crystal, symmetry, theory, mixing enthalpy with respect to P-3c1 Mg4Ta2O9 and P-3c1 Mg4Nb2O9 [meV per atom]
Mg8Nb3O18Ta, P3, PBEsol, -0.152